First-principles data

compound & space group & system & method & remark & result & lab value \\
\hline
cubic In$_4$PN$_3$ & P$\bar{4}$3m, no. 215 & Te atom occupying a P lattice site, 1 in every 4 substituted & PBE+D3 & doubtful & substitution energy 0.59 eV & - \\
Fe & Fm-3m & (001) surface, 10.3 Å film & EAM (force field) & - & surface energy 1.49 J/m² & Fe (Im-3m): mean surface energy = 2.17 J/m² \\
cubic FeCo$_3$ & Pm$\bar{3}$m, no. 221 & (111) surface, 4.0 Å thick film & GGA-PBEsol & - & density of states within about 0.2 eV of the Fermi energy 1.361 states/eV per atom; electron spin polarization in an energy window around E$_F$ -70.69 %; maximum local spin moment 2.654 Bohr magnetons & - \\
monoclinic GeSiO$_4$ & Pc, no. 7 & - & PBE0@PBE & - & calculated smallest valence-to-conduction band gap at the same k-point 7.360 eV & - \\